Q: What does r2SCAN+rVV10+SOC give for the Sn_P defect (next to 1 Al and 3 In) in In3AlP2Sb2 [Pm, #6] (1/8 substitution) (remark: doubtful: it includes the strain energy of another functional's geometry)?
A: The substitution energy E_sub is 1.5 eV.

Q: What does PET-OMat-S (machine-learned potential) give for the Ge_Al defect (site 1 of 2) in TiNbAl2 [I-4m2, #119] (1/18 substitution)?
A: The substitution energy E_sub is -0.3 eV.

Task: estimate the PBEsol result for the neutral V_Pt defect (site 2 of 3) in FeCo4Pt5 [Pmmm, #47] (vs. pure elements, 40 atoms/cell).
Answer: formation enthalpy 2.3 eV

Task: estimate the r2SCAN result for the (100) surface of Ca4BiTe2Br [I4/mmm] (6.3 Å film).
Answer: E_surf 0.3 J m-2

Task: estimate the r2SCAN result for the Br_Cl defect in Fr2PtCl6 [Fm-3m, #225] (1/24 substitution).
Answer: a 10.51 Å, mean nearest-neighbor distance dNN of the dopant site 2.478 Å and ΔV/V (per-atom volumes) 0.615 %

Task: estimate the optPBE-vdW result for Ag2Te2S [P-1, #2].
Answer: density of electronic states g(E) within roughly 0.4 eV on either side of the Fermi level 0.400 states/eV per atom

Q: What does r2SCAN give for Cs2Cu2Cd2Se3S [Cm, #8]?
A: The hole effective mass (harmonic mean over directions) is 1.296 m_0.

Q: What does r2SCAN give for the Ge_Co defect in fluorite-type CoSi2 [Fm-3m, #225] (1/8 substitution)?
A: The substitution energy E_sub is 2.6 eV.

Q: What does r2SCAN give for the Ag_V defect (6-fold site) in V3B2 [P4/mbm, #127] (1/18 substitution)?
A: The substitution energy E_sub is 5.0 eV.

Task: estimate the vdW-DF-C09 result for the (100) surface of CoPt4Cu5 [P-1] (8.5 Å film).
Answer: density of electronic states g(E) within roughly 0.2 eV on either side of the Fermi level 0.955 states/eV per atom, electron spin polarization in an energy window around EF -48.01 % and largest atomic spin magnetic moment 1.926 μB

Q: What does HSE06 give for RuCo3Cu4Au [Imm2, #44]?
A: The density of electronic states g(E) within roughly 0.4 eV on either side of the Fermi level is 0.339 states/eV per atom, the electron spin polarization in an energy window around EF is -38.01 % and the largest atomic spin magnetic moment is 2.336 μB.

Task: estimate the HSE06+D3(BJ) result for the Ge_Nb defect in 1T-NbS2 (1/9 substitution).
Answer: substitution energy E_sub 2.7 eV

Q: What does PBEsol give for a (11-20)-oriented surface of Ag5Cu2 [R-3m, #166] (slab thickness = 7.0 Å)?
A: The vacuum work function is 4.4 eV.

Task: estimate the HSE06 result for Cu4C4N4Se3S [R3m, #160].
Answer: ρ 3.282 g/cm³, avg. NN distance rNN 1.506 Å, a 8.110 Å, lattice constant c 16.71 Å, mean shortest distance from S to any other atom 1.668 Å and mean shortest distance from Se to any other atom 1.820 Å

Task: estimate the r2SCAN result for Hg3Zn3S4Se2 [Cm, #8].
Answer: calculated largest gap near EF 0.637 eV and calculated energy of the lowest unoccupied state relative to the highest occupied state 0.637 eV

Q: What does PBEsol give for the Sn_Zr defect (next to 3 C and 3 N) in Hf5Zr2C3N4 [Cm, #8] (1/6 substitution)?
A: The substitution energy E_sub is 5.8 eV.

Q: What does PBEsol give for the Ti_Cu defect in wurtzstannite Cu2ZnGeS4 (1/8 substitution) (remark: doubtful: the cells may differ in a second way, such as a distortion that only some of them made, so their differences needn't come from the stated change)?
A: The net spin magnetisation per cell is 1 μB and the largest atomic spin magnetic moment is 0.489 μB.

Q: What does r2SCAN0 give for Mg3BN3 [P63/mmc]?
A: The calculated largest gap near EF is 3.573 eV and the calculated energy of the lowest unoccupied state relative to the highest occupied state is 3.573 eV.

Task: estimate the r2SCAN result for Zr3Se [I-4, #82].
Answer: ΔEf -0.8 eV per atom

Task: estimate the LDA result for a (0001) film of CrCo3 (~8 Å thick) (remark: doubtful).
Answer: density of electronic states g(E) within roughly 0.2 eV on either side of the Fermi level 1.226 states/eV per atom, electron spin polarization in an energy window around EF -49.46 % and largest atomic spin magnetic moment 1.493 μB

Task: estimate the mBEEF result for the Ag_Pb defect in pyrite-type PbO2 [Pa-3, #205] (1/8 substitution).
Answer: net spin magnetisation per cell 0.969 μB and largest atomic spin magnetic moment 0.307 μB

Q: What does HSE06 give for a (10-10)-oriented surface of Mg3La3Au2In [P-62m, #189] (slab thickness = 13.1 Å)?
A: The calculated bandgap energy is 0.0 eV.

Q: What does PET-OMAD-S (machine-learned potential) give for Mg2Cd3S4Se [R3m, #160]?
A: The atomic volume is 25 Å³ per atom.

Task: estimate the HSE06 result for La3ScN2O3 [Cm, #8].
Answer: calculated bandgap energy 2.7 eV

Task: estimate the PET-OMat-S (machine-learned potential) result for the (11-20) surface of Sc4PtNi2Au [R-3m] (11.4 Å film).
Answer: E_surf 1.1 J m-2

Q: What does r2SCAN give for Cs3RbK2Sb2 [P3m1, #156]?
A: The bulk modulus B is 11 GPa.

Q: What does PBEsol give for the (001) surface of VMo11 [Immm] (19.8 Å film)?
A: The density of electronic states g(E) within roughly 0.2 eV on either side of the Fermi level is 0.692 states/eV per atom.

Task: estimate the PBEsol result for a neutral Fe vacancy (4-fold site) in Fe6SiGe2 [P31m] (27-atom cell, from the pure elements).
Answer: formation enthalpy 0.9 eV

Task: estimate the PET-OMat-S (machine-learned potential) result for Mg3ZnSe4 [I-42m, #121].
Answer: G_VRH 18.44 GPa, Young's modulus E in the Hill approximation 48.91 GPa, elastic stiffness c11 62.37 GPa, elastic stiffness c12 39.43 GPa, elastic stiffness c13 39.37 GPa and elastic stiffness c33 62.16 GPa

Task: estimate the PBEsol result for RaPbTeO6 [P312, #149].
Answer: ΔEf -1.5 eV per atom

Task: estimate the TASK result for In3SnBi [C2/m, #12] (remark: doubtful).
Answer: density of electronic states g(E) within roughly 0.2 eV on either side of the Fermi level 0.399 states/eV per atom

Q: What does HSE06 give for the Sr_Ba defect in Ba3Mg4Zn4 [I-42m, #121] (1/9 substitution)?
A: The density of electronic states g(E) within roughly 0.4 eV on either side of the Fermi level is 0.703 states/eV per atom.